Computed values

| compound | space group | system | method | bulk modulus K [GPa] |
|---|---|---|---|---|
| orthorhombic CdV2O6 | Pnma, No. 62 | - | r²SCAN | 97 |
| Er3CuAu2Al3 | P-62m | - | r²SCAN | 103 |
| orthorhombic ScIrCu | Imma, No. 74 | - | r²SCAN | 178 |
| Fe5Co6Ge | Immm | - | r²SCAN | 197 |
| triclinic NiHg7As8P8 | P1, No. 1 | - | r²SCAN+rVV10 | 27 |
| tetragonal HfTaSe | P4/nmm, No. 129 | - | r²SCAN+D4 | 69 |
| monoclinic Sc3PTe3 | P2_1/m, No. 11 | - | r²SCAN+rVV10 | 52 |
| Li2Y2Zn15 | R-3m | - | r²SCAN | 85 |
| orthorhombic Ca3PtBi2 | Pnma, No. 62 | - | r²SCAN | 44 |
| rhombohedral La2PdI2 | R-3m, No. 166 | - | r²SCAN+rVV10 | 25 |
| tetragonal Pb2Cu4CdZnS8 | P-42m, No. 111 | - | r²SCAN | 67 |
| Y4Co3Ga16 | P4/mmm | - | r²SCAN | 97 |
| monoclinic CuAs2O6 | C2/m, No. 12 | - | r²SCAN+U+rVV10 | 171 |
| cubic CaHf3N4 | Pm-3m, No. 221 | - | r²SCAN | 242 |
| trigonal Zr2CoCuGe2 | P3m1, No. 156 | - | r²SCAN | 148 |
| Mn3Ni | P63/mmc | - | r²SCAN | 113 |
| orthorhombic Rh2ZnB | Cmcm, No. 63 | - | r²SCAN | 224 |
| hexagonal HfMnGe | P-62m, No. 189 | - | r²SCAN | 125 |
| orthorhombic Y2IrGa3 | Pmc2_1, No. 26 | - | r²SCAN+rVV10 | 106 |
| BaCuScTe3 | Cmcm | no spin | r²SCAN | 41 |
| Zr2Ag3 | P4/nmm | - | r²SCAN+rVV10 | 124 |
| monoclinic LiCu3Ru2O6 | C2/m, No. 12 | - | r²SCAN | 129 |
| beta-NaFeO2-type CdGeN2 | - | - | r²SCAN | 163 |
| hexagonal TiReSi | P-62m, No. 189 | - | r²SCAN | 238 |
| hexagonal Gd3WO6(BO3) | P6_3, No. 173 | - | r²SCAN | 134 |
| trigonal ScHfTaO6 | P321, No. 150 | - | r²SCAN | 213 |
| AuSnSb | P213 | no spin | r²SCAN+rVV10 | 84 |
| olivine-type Mg2SnSe4 | - | - | r²SCAN+rVV10 | 48 |
| Lu7ZrW8O32 | P1 | - | r²SCAN+U | 176 |
| tetragonal Zr4AuIn3 | P4/mmm, No. 123 | - | r²SCAN | 108 |
| monoclinic CrMo7Br16Cl8 | Cm, No. 8 | - | r²SCAN+U+rVV10 | 14 |
| monoclinic Hf3As | C2/c, No. 15 | - | r²SCAN | 138 |